crystal & system & functional & remark & quadrupole coupling C_Q of ¹⁷O [MHz] \\
\hline
melt-quenched amorphous InGaZnO$_{4}$ (quench rate 3 K/ps) & O atom (bonded to 1 In and 2 Ga; 2.98 Å from the defect) at an O vacancy holding one H (charge -1; as H on metal; the missing O was bonded to 1 In, 1 Ga and 2 Zn; nearest metals Ga at 1.2 Å, Ga at 1.7 Å, Ga at 2.8 Å, Zn at 3.0 Å and In at 3.3 Å) & HSE06 on r2SCAN geometries & such values missed their lab check; a learned potential made the glass; it may ionize in a larger cell; metals trap two of the electrons, and in HSE06 such forms are almost never as stable as charge +1 & 4.19 \\